Simulation summary

[transition-state theory on optB88-vdW//r2SCAN+rVV10 (no better than guessing on published processes)] bare Ru(0001) versus amorphous SiO2 with 4.1 OH per nm², initial uptake of tetrakis(ethylmethylamido)hafnium after the inhibitor butanal (100 Pa; a full layer wherever it stays), precursor at 10 Pa (remark: r2SCAN+rVV10 missed its lab check on sticking probabilities; first steps on ideal surfaces, not a film's selectivity; one patch of a glass that a learned potential made; the slab has a lower form; this approach missed its lab check on selectivity; uptake on Ru(0001) may be too high; uptake on SiO2 may be too high): log10 of the uptake rate ratio of Ru(0001) to SiO2 at 150 °C = -13.4, log10 of the uptake rate ratio of Ru(0001) to SiO2 at 250 °C = -12.9, log10 of the uptake rate ratio of Ru(0001) to SiO2 at 350 °C = -12.5